Calculated properties

Q: What does r²SCAN give for LiMg2TcN4 (space group Pmn2_1)?
A: The CBM effective mass is 2.00 m₀.

Q: What does r2SCAN+U give for Ca2MnO3(PO4) (space group Cm)?
A: The maximum spin moment within an atomic sphere is 1.49 μ_B.

Q: What does r²SCAN give for Au4In (space group P2_1/c)?
A: The indium electric field gradient (Vzz) is 26.7 ×10²¹ V/m², the asymmetry parameter η of the In EFG tensor is 0.09, the In NQCC (absolute value) is 499 MHz and the frequency of the uppermost In NQR line is 83.1 MHz.

Task: estimate the r²SCAN result for V3N2 (space group R-3c).
Answer: V 3d partial density of states at the Fermi level per eV per V atom 1.08 and N 2p partial density of states at the Fermi level per eV per N atom 0.079

Q: What does r²SCAN give for ZrPdIn5 (space group P4/mmm)?
A: The interband contribution to ε2 at 0.5 eV is 71, the interband contribution to ε2 at 0.75 eV is 35, the interband contribution to ε2 at 1 eV is 24, the interband contribution to ε2 at 1.25 eV is 23, the interband contribution to ε2 at 1.5 eV is 27 and the interband contribution to ε2 at 2 eV is 23.

Q: What does r2SCAN+U give for K3Fe(PO4)2 (space group P-3m1)?
A: The occupation n_2p per O atom is 5.1 and the occupied O 2p band center relative to the valence band maximum is -2.71 eV.

Q: What does r2SCAN+rVV10 shifted to the HSE06 gap give for C12H14O16Zn3 (space group P-1)?
A: The long-wavelength limit of the optical refractive index n∞ is 1.62, the ε∞ is 2.62, the n at 589 nm is 1.63, the zero-frequency electronic birefringence Δn(0) is 0.154, the birefringence value (Δn) at λ = 589 nm is 0.162 and the Vd is 63.

Task: estimate the r²SCAN result for FePd3Pt12 (space group P4/mmm).
Answer: ρλ product along the least favorable axis 8.81 ×10⁻¹⁶ Ω m² and current spin polarisation P 18 %